Cs2Br2Cl3F [P3m1] / SevenNet-l3i5+D3(BJ) (machine-learned potential) (remark: doubtful: it relaxed to a cell whose proportions differ from the given one's by over 8%) / formation energy -1.40 eV/atom
TiWP2 [P-3m1] / optB86b-vdW (remark: doubtful: it includes the strain energy of another functional's geometry) / formation energy -0.79 eV/atom